Computed values

BEEF-vdW predicts that BiMnO3 (space group Pnma) has a DOS within ~0.4 eV of EF of 0.154 states/eV per atom, a degree of spin polarisation around EF of 93.03 % and a maximum local spin moment of 3.690 μ_B. In experiments on BiMnO3 (monoclinic perovskite, C2), the ordered moment is 3.2 μB (for Mn, 20 K, neutron powder diffraction).